r2SCAN+rVV10 predicts that Mn3Pd2 (C2/m, No. 12) has an E_form of -0.4 eV per atom.

r2SCAN+rVV10 predicts that Li2HgCl4 (Fd-3m, No. 227) has an elastic shear modulus of 7 GPa and a Young's modulus of 21 GPa.

DFT (r2SCAN) predicts that paraelectric LiNbO3 has an elastic shear modulus of 103 GPa and a Young's modulus of 253 GPa. Experiment gives LiNbO3 (R3c) a shear modulus of 68 GPa and a Young's modulus of 170 GPa.

hybrid DFT (HSE06) gives BAs3N (P312) a calculated bandgap of 1.4 eV.

DFT (r2SCAN) gives ordered TiGe0.5Si1.5 (Pmma, No. 51) an E_form of -0.5 eV per atom.

r2SCAN+rVV10, without spin-orbit coupling, over all directions gives Cd(OH)F (P63mc, No. 186) an electron effective mass m* of 0.39 m_e.

hybrid DFT (HSE06) predicts that Mg2HgSe2 (P3c1) has a calculated bandgap of 1.1 eV.

the Bethe-Salpeter equation (on r2SCAN's bands) gives Ga19Sn5IrO40 (Cm) a lowest singlet exciton binding energy from the Bethe–Salpeter equation of 0.305 eV.

DFT (r2SCAN) gives Dy5Al3O12 (Ia-3d, No. 230) an E_form of -3.7 eV per atom.

DFT (r2SCAN) predicts that Ba4Sr3IClF12 (P-6, No. 174) has a bulk modulus B0 of 54 GPa.

DFT (r2SCAN) predicts that MnAl7Nb8O31F (Pm, No. 6) has an E_form of -3.0 eV per atom.

hybrid DFT (HSE06) gives LuO(OH) (Amm2, No. 38) a calculated Eg^dir of 4.84 eV.